Computed values

## Rb3KBr4 (rubidium potassium bromide) in Pm-3m, cubic
DFT (PBEsol) results
ρ: 3.271 g cm⁻³
mean distance to the closest neighbouring atom: 3.392 Å
unit-cell parameter a: 6.784 Å
avg. distance from K to its 6 NNs: 3.392 Å
avg. distance from Rb to its 6 NNs: 3.392 Å